First-principles data

compound	symmetry	system	method	remark	result
BiSb₃O₉	P2₁/m	-	Meep, on r2SCAN+rVV10 with the gap of HSE06	-	wire-grid extinction ratio at 248 nm 11.8 dB; wire-grid transmittance at 248 nm 66 %
Cs2GeTe3O12	R-3m	-	Meep, on r2SCAN with the gap of HSE06	-	wire-grid extinction ratio at 248 nm 4.6 dB; wire-grid transmittance at 248 nm 80 %
AgAsSe₂	R3̄m	-	Meep, on r2SCAN+rVV10	-	wire-grid extinction ratio at 248 nm 14.8 dB; wire-grid transmittance at 248 nm 47 %
ScZrPb	P4/nmm	-	Meep, on r2SCAN	-	wire-grid extinction ratio at 248 nm 32.3 dB; wire-grid transmittance at 248 nm 45 %
Rh₇Ge	Cmmm	-	Meep, on r2SCAN	-	wire-grid extinction ratio at 248 nm 21.9 dB; wire-grid transmittance at 248 nm 50 %
Ca2MnO4	I4/mmm	-	Meep, on r2SCAN with the gap of HSE06	-	wire-grid extinction ratio at 248 nm 27.4 dB; wire-grid transmittance at 248 nm 47 %
AgV₂O₆	P1̄	-	Meep, on r2SCAN with the gap of HSE06	-	wire-grid extinction ratio at 248 nm 42.0 dB; wire-grid transmittance at 248 nm 43 %
Ba(O₂)₂	C2/c	-	Meep, on r2SCAN	-	wire-grid extinction ratio at 248 nm 5.0 dB; wire-grid transmittance at 248 nm 76 %
Co₅Al₈	I4̄3m	-	Meep, on r2SCAN	-	wire-grid extinction ratio at 248 nm 35.3 dB; wire-grid transmittance at 248 nm 48 %
Ca2FeCrO5	Pnma	-	Meep, on r2SCAN+U with the gap of HSE06	-	wire-grid extinction ratio at 248 nm 8.3 dB; wire-grid transmittance at 248 nm 74 %
PbGa2O4	Ama2	-	Meep, on r2SCAN+rVV10 with the gap of HSE06	-	wire-grid extinction ratio at 248 nm 6.5 dB; wire-grid transmittance at 248 nm 79 %
Er₃AsS₂	P3̄m1	-	Meep, on r2SCAN	-	wire-grid extinction ratio at 248 nm 29.7 dB; wire-grid transmittance at 248 nm 46 %
Ho2AgO4	Cmce	-	Meep, on r2SCAN with the gap of HSE06	-	wire-grid extinction ratio at 248 nm 4.4 dB; wire-grid transmittance at 248 nm 73 %
In	I4/mmm	-	Meep, on r2SCAN	-	wire-grid extinction ratio at 248 nm 12.8 dB; wire-grid transmittance at 248 nm 48 %
PbTaSe₂	P6̄m2	-	Meep, on r2SCAN	-	wire-grid extinction ratio at 248 nm 33.6 dB; wire-grid transmittance at 248 nm 46 %
LiRuO₂	C2/m	-	Meep, on r2SCAN with the gap of HSE06	-	wire-grid extinction ratio at 248 nm 6.3 dB; wire-grid transmittance at 248 nm 76 %
Mn₆Si₂B	P6̄2m	-	Meep, on r2SCAN	-	wire-grid extinction ratio at 248 nm 29.6 dB; wire-grid transmittance at 248 nm 44 %
Zn₂MnTa₂O₈	C2/c	-	Meep, on r2SCAN with the gap of HSE06	-	wire-grid extinction ratio at 248 nm 7.4 dB; wire-grid transmittance at 248 nm 74 %
gamma-Ti3O5	C2/c	-	Meep, on r2SCAN	-	wire-grid extinction ratio at 248 nm 23.7 dB; wire-grid transmittance at 248 nm 49 %
Zn₂V₄O₉	C2/c	-	Meep, on r2SCAN+U with the gap of HSE06	-	wire-grid extinction ratio at 248 nm 18.0 dB; wire-grid transmittance at 248 nm 54 %
Ir2Si	Pnma	gap: HSE06, wavelength: 248, period: 100, width: 30, height: 150	Meep, on PBEsol	-	wire-grid extinction ratio at 248 nm 35.1 dB; wire-grid transmittance at 248 nm 44 %
ScPdSi	Pnma	-	Meep, on r2SCAN	-	wire-grid extinction ratio at 248 nm 30.7 dB; wire-grid transmittance at 248 nm 45 %
Ga₇Pb₂	P3̄1m	gap: HSE06, wavelength: 248, period: 100, width: 30, height: 150	an index that was given by hand	with an index that was given by hand	wire-grid extinction ratio at 248 nm 17.6 dB; wire-grid transmittance at 248 nm 66 %; film's refractive index n at 248 nm 0.19; film's extinction coefficient k at 248 nm 2.82
As₈Te₃	R3̄m	-	Meep, on r2SCAN+D4	-	wire-grid extinction ratio at 248 nm 21.5 dB; wire-grid transmittance at 248 nm 49 %